PBE0-D3(BJ)//ωB97X-D3(BJ) gives the reaction of MoH₂Cl₂ with H₂ to form MoH₃Cl and HCl in the gas phase (remark: the same calculation in ωB97M-V missed its lab check on transition metals' reaction enthalpies) a reaction enthalpy at 298 K of 138.9 kJ/mol.
PBE0-D3(BJ)//ωB97X-D3(BJ) gives the reaction of Ni(CH₂CHCH₂)₂ with HBr to form Ni(CH₂CHCH₂)Br and CH₃CHCH₂ in the gas phase (remark: the same calculation in ωB97M-V missed its lab check on transition metals' reaction enthalpies) a reaction enthalpy at 298 K of -36.2 kJ/mol.